DFT results

clean Ru(0001), reaction C2H5S* → C2H5* + S* at a full inhibitor layer of diethyl disulfide (bound by Et2S2 → 2 C2H5S*; 2.5 per nm²), simulation cell cross-section 1.57 nm²
functional: transition-state theory on rev-vdW-DF2//r2SCAN+rVV10
remark: r2SCAN+rVV10 missed its lab check on layers' densities and losses; the loss may only thin the layer; the product can fall back, so it assumes a further step that takes 1 s; the products may lie far above their lowest places; with estimated vibrations
log10 of the net rate per site in s⁻¹, ignoring competing reactions (150 °C): 0.2
log10 of the net rate per site in s⁻¹, ignoring competing reactions (250 °C): 0.1
log10 of the net rate per site in s⁻¹, ignoring competing reactions (350 °C): 0.1
log10 of the net rate per site in s⁻¹, ignoring competing reactions (450 °C): 0.0

amorphous HfO2 with 6.7 OH per nm², carrying the product of O-H* + Ru(cymene)(chd) → O-Ru(cymene)(chd·H)*, reaction Ru(cymene)(chd·H)* + H2 → RuH(cymene)* + chd·H2, 1.19 nm² cell, gas at 10 Pa
functional: transition-state theory on HSE06-D3(BJ)//r2SCAN+rVV10
remark: not checked against measurements; a lower path may exist; an unconfirmed saddle; one patch of a glass that a learned potential made; with estimated vibrations
Arrhenius activation energy of the reaction from the adsorbed state (250 °C): 1.28 eV
log10 of the rate constant of the reaction from the adsorbed state in s⁻¹ (250 °C): 0.2
log10 of the reverse rate constant in s⁻¹ (250 °C): 12.8
log10 of the reaction probability per collision (250 °C): -12.7

bare TiN(100), H2 adsorbed on a full inhibitor layer of benzenethiol (bound by PhSH → C6H5S* + ½ H2; 2.8 per nm²), 1.78 nm² cell
functional: rev-vdW-DF2//r2SCAN+rVV10
remark: r2SCAN+rVV10 missed its lab check on layers' densities and losses
molecular adsorption energy (negative if bound): -0.14 eV

clean Cu(111), reaction Ru(EtCp)2 → C14H17Ru* + H* (by C-H scission; Ru(EtCp)2 = bis(ethylcyclopentadienyl)ruthenium) at a full inhibitor layer of butyl(dimethylamino)dimethylsilane (bound by SiMe2(nBu)(NMe2) → SiC8H20N* + ½ H2; 1.3 per nm²), 1.48 nm² slab cell, gas phase at 10 Pa
functional: transition-state theory on rev-vdW-DF2//r2SCAN+rVV10
remark: not checked against measurements; an unconfirmed saddle; with estimated vibrations
Arrhenius activation energy of the reaction from the adsorbed state (250 °C): 1.73 eV
log10 of the rate constant of the reaction from the adsorbed state in s⁻¹ (250 °C): -2.8
log10 of the reverse rate constant in s⁻¹ (250 °C): 2.4
log10 of the reaction probability per collision (250 °C): -14.7

methyl-terminated amorphous SiO2 with residual OH (2.8 Si-CH3 and 1.4 OH per nm²), a model of SiOCH, reaction OH* + Si(nBu)(OH)3 → C4H11O3Si* + H2O (Si(nBu)(OH)3 = butyltrihydroxysilane), 1.45 nm² slab cell, gas phase at 10 Pa
functional: transition-state theory on HSE06-D3(BJ)//r2SCAN+rVV10
remark: r2SCAN+rVV10 missed its lab check on sticking probabilities; one patch of a glass that a learned potential made; the slab may have a lower form
log10 of the rate constant of the reaction from the adsorbed state in s⁻¹ (250 °C): -2.2

amorphous Si3N4 with 4.3 NH2 and 4.3 NH per 100 Å² of surface, reaction N-H* + Ir(MeCp)(chd) → N-Ir(chd)* + MeCpH (Ir(MeCp)(chd) = (1,3-cyclohexadiene)(methylcyclopentadienyl)iridium), simulation cell cross-section 1.16 nm²
functional: r2SCAN+rVV10
remark: one patch of a glass that a learned potential made; the slab has a lower form
zero-point correction to the transition-state energy (relative to the separated reactants): -0.08 eV

bare W(110), triethylaluminium adsorbed on a full inhibitor layer of butanethiol (bound by BuSH → C4H9S* + ½ H2; 6.1 per nm²), less one molecule per cell,, 1.48 nm² cell
functional: transition-state theory on r2SCAN+rVV10
remark: not checked against measurements; the reference layer relaxed to a lower form; with estimated vibrations
Arrhenius activation energy of molecular desorption (250 °C): 0.49 eV
log10 of the prefactor of molecular desorption in s⁻¹ (250 °C): 17.5
log10 of the rate constant of molecular desorption in s⁻¹ (150 °C): 11.7
log10 of the rate constant of molecular desorption in s⁻¹ (250 °C): 12.8